| formula | symmetry | case | theory | remark | result |
|---|---|---|---|---|---|
| ordered Hf₁.₅Ti₀.₅Cu | Amm2, No. 38 | - | PET-OMat-S (machine-learned potential) | without LO-TO splitting | highest Γ-point phonon frequency 222 cm-1 |
| NiAu₇ | I4/mmm, No. 139 | - | PET-OMat-S (machine-learned potential) | - | elastic stiffness constant C44 24.30 GPa; VRH Poisson's ratio 0.448; polycrystalline longitudinal sound velocity 3.033 km/s; speed of sound (shear waves, polycrystal) 0.933 km/s; θ_D from the mean sound velocity 122.9 K |
| Ni₁₄PtFe | Amm2, No. 38 | (100) in-plane biaxial strain of -2.25%, no out-of-plane cell relaxation | DFT (PBEsol) | - | average DOS within approximately ±0.4 eV of the Fermi level 1.404 states/eV per atom; spin polarisation in the vicinity of the Fermi level -55.88 %; maximum local spin moment 2.646 μB; energy difference ΔE with respect to the unstrained lattice 19.99 meV per atom; ⟨σ_∥⟩ (tension positive) -14.23 GPa |
| ordered In₀.₃₇₅Al₀.₆₂₅Sb₀.₈₇₅As₀.₁₂₅ | R3m, No. 160 | - | hybrid DFT (HSE06) | - | calculated energy band gap 0.40 eV |
| SbCl₃ | Ama2, No. 40 | - | rev-vdW-DF2 | - | calculated minimum direct energy gap 2.996 eV |
| RuH₃ | Pm3̄m, No. 221 | - | DFT (r2SCAN) | - | bulk modulus K 243 GPa |
| AuRhTa | I4mm, No. 107 | -3.6% (001) biaxial strain | DFT (LDA) | - | average DOS within approximately ±0.2 eV of the Fermi level 0.664 states/eV per atom; average Fermi velocity 3.622 10⁵ m/s; energy difference ΔE with respect to the unstrained lattice 53.17 meV per atom; ⟨σ_∥⟩ (tension positive) -14.46 GPa |
| AlZn₇Ba₂ | P4̄m2, No. 115 | - | DFT (r2SCAN) | - | volume 22.1 Å^3/atom |
| Cu2HgSiSe2Te2 | Aem2 | - | MS-PBEl | doubtful: it includes the strain energy of another functional's geometry | configurational energy (Fmm2 ordering taken as zero) 22.77 meV per atom |
| Ti₃C₂As | P6₃/mmc, No. 194 | -3% (101̄0) biaxial strain | DFT (PBEsol) | - | average DOS within approximately ±0.4 eV of the Fermi level 0.377 states/eV per atom; energy difference ΔE with respect to the unstrained lattice 22.16 meV per atom; ⟨σ_∥⟩ (tension positive) -10.78 GPa |
| AlGaS2Se | Cm | - | DFT (r2SCAN) | - | volume 22.9 Å^3/atom |
| VMo₃S₈ | P6̄m2, No. 187 | under 4.5 GPa | rev-vdW-DF2 | - | lattice parameter a 3.127 Å; lattice constant c 23.23 Å; volumetric mass density 5.025 g/cc; mean nearest-neighbour (NN) spacing 2.378 Å; shortest bond length from V to its first coordination sphere 2.330 Å; longest V bond length in the first coordination shell 2.330 Å |
| NbCu2CoAl2 | Pmma | - | hybrid DFT (HSE06) | - | volume 13.1 Å^3/atom |
| Ba3GeO5 | P-43m | - | MACE-MPA-0 (machine-learned potential) | - | lowest optical phonon frequency at Γ (imaginary shown as negative) 58.52 cm-1 |
| NiAs-type ZrTe | P63/mmc | - | OFR2 | - | average DOS within approximately ±0.2 eV of the Fermi level 0.386 states/eV per atom |
| Mn₆CN₂ | P3̄1m, No. 162 | under 10 GPa | hybrid DFT (HSE06) | - | magnetic moment per atom 2.20 μ_B/atom |
| SnPb₇Se₈ | Fm3̄m, No. 225 | - | rSCAN | - | formation enthalpy -0.65 eV per atom |
| ordered Ge₀.₇₅Si₀.₂₅ | Imm2, No. 44 | - | DFT (r2SCAN) | - | volume 22.1 Å^3/atom |
| GaCdZnLiSe₄ | I4̄, No. 82 | +2.25% (110) biaxial strain | hybrid DFT (HSE06) | - | calculated energy band gap 2.31 eV |
| LaAuO3 | Ama2 | - | WC | - | calculated minimum direct energy gap 1.894 eV |
| InB₃P₂Sb₂ | Cmm2, No. 35 | - | DFT (PBEsol) | - | volume 18.3 Å^3/atom |
| Ba4SrCaN2Bi2 | Cmmm | - | LAK | doubtful: it includes the strain energy of another functional's geometry | formation enthalpy -0.87 eV per atom |
| Ga₂Co₃Mn | P3̄m1, No. 164 | under 1.5 GPa | OFR2 | - | calculated energy band gap 0.00 eV |
| TlAsP₂S₆ | P2₁, No. 4 | - | hybrid DFT (HSE06) | - | calculated minimum direct energy gap 2.592 eV |
| Hg₄CdZn₂STe₆ | Cm, No. 8 | - | hybrid DFT (HSE06) | - | calculated minimum direct energy gap 0.624 eV |
| V₃WS₄Se₂Te₂ | P3m1, No. 156 | - | rev-vdW-DF2 | - | magnetic moment per atom 0.21 μ_B/atom |
| Pb₂AuPt | P3̄m1, No. 164 | - | PET-OMat-S (machine-learned potential) | - | formation enthalpy -0.15 eV per atom |
| Ni₂Mo₃Nb₃ | P4mm, No. 99 | - | MS0 | - | formation enthalpy 0.06 eV per atom |
| Zn₅NiTi₂ | I4/mmm, No. 139 | +0.5% (110) biaxial strain | DFT (r2SCAN) | - | volume 13.9 Å^3/atom |
| NiCuZr₄ | I422, No. 97 | - | DFT (PBEsol) | - | volume 18.0 Å^3/atom |
| SnH₃Cl | Cmc2₁, No. 36 | - | rVV10 | - | formation enthalpy -0.13 eV per atom |
| Zn₂BeSe₂Te | P3m1, No. 156 | - | hybrid DFT (HSE06) | - | lattice parameter a 4.013 Å; lattice constant c 19.69 Å; volumetric mass density 5.143 g/cc; mean nearest-neighbour (NN) spacing 2.391 Å; shortest bond length from Te to its first coordination sphere 2.455 Å; longest Te bond length in the first coordination shell 2.636 Å |